{"formula": "Li₂ScPuS₄", "sg": "P2/m", "xc": "r²SCAN", "effective mass of holes in the b direction [mₑ]": 0.35, "hole eff. mass (c direction) [mₑ]": 1.1, "m_h* (⊥ bc plane) [mₑ]": 24}